{"compound": "TaGe", "space_group": "P2₁3", "method": "PET-OMat-S (machine-learned potential)", "cell volume per atom [Å³ per atom]": 17}
{"compound": "Cu₃RbSSe", "space_group": "P3m1", "method": "HSE06", "bulk modulus [GPa]": 14}